First-principles data

We ran r²SCAN on Ca3ZnIn (space group Cmcm) and found that its mean Bader basin volume (Ca) is 18.3 Å³, its mean Bader basin volume (Zn) is 42.9 Å³ and its mean Bader basin volume (In) is 51.0 Å³. When orthorhombic NbNiPt6 (space group Fmmm) is calculated with r²SCAN, the mean Bader basin volume (Nb) is 11.6 Å³, the mean Bader basin volume (Ni) is 10.8 Å³ and the mean Bader basin volume (Pt) is 16.3 Å³. When monoclinic Na2In2GeSe6 (space group Cc) is calculated with r²SCAN+rVV10, the mean Bader basin volume (Na) is 10.6 Å³, the mean Bader basin volume (In) is 20.2 Å³, the mean Bader basin volume (Ge) is 15.1 Å³ and the mean Bader basin volume (Se) is 39.1 Å³. When orthorhombic YNiIn2 (space group Cmcm) is calculated with r²SCAN, the mean Bader basin volume (Y) is 16.7 Å³, the mean Bader basin volume (Ni) is 18.0 Å³ and the mean Bader basin volume (In) is 23.8 Å³. When monoclinic BaMg3Au (space group P21/m) is calculated with r²SCAN, the mean Bader basin volume (Ba) is 29.2 Å³, the mean Bader basin volume (Mg) is 20.7 Å³ and the mean Bader basin volume (Au) is 44.8 Å³. When cubic VFeNiAl (space group F-43m) is calculated with r²SCAN, the mean Bader basin volume (V) is 9.8 Å³, the mean Bader basin volume (Fe) is 16.1 Å³, the mean Bader basin volume (Ni) is 15.5 Å³ and the mean Bader basin volume (Al) is 5.9 Å³. We ran r²SCAN+rVV10 on triclinic C20H12Cl4N2O2 (space group P-1) and found that its mean Bader basin volume (C) is 10.1 Å³, its mean Bader basin volume (H) is 5.4 Å³, its mean Bader basin volume (O) is 16.7 Å³, its mean Bader basin volume (N) is 19.8 Å³ and its mean Bader basin volume (Cl) is 28.7 Å³. When C4H8Cl2O (space group C2/c) is calculated with r²SCAN+rVV10, the mean Bader basin volume (C) is 9.0 Å³, the mean Bader basin volume (H) is 6.4 Å³, the mean Bader basin volume (O) is 17.0 Å³ and the mean Bader basin volume (Cl) is 31.5 Å³. When monoclinic Pd2RhO4 (space group C2/m) is calculated with r²SCAN, the mean Bader basin volume (Pd) is 13.3 Å³, the mean Bader basin volume (Rh) is 11.1 Å³ and the mean Bader basin volume (O) is 10.0 Å³. When monoclinic CrP2 (space group C2/m) is calculated with r²SCAN, the mean Bader basin volume (Cr) is 8.8 Å³ and the mean Bader basin volume (P) is 14.4 Å³. We ran r²SCAN on monoclinic ScHf5N6 (space group C2/m) and found that its mean Bader basin volume (Sc) is 8.8 Å³, its mean Bader basin volume (Hf) is 11.1 Å³ and its mean Bader basin volume (N) is 12.4 Å³. When orthorhombic Sc3SiN (space group Cmcm) is calculated with r²SCAN, the mean Bader basin volume (Sc) is 12.2 Å³, the mean Bader basin volume (Si) is 30.8 Å³ and the mean Bader basin volume (N) is 14.9 Å³.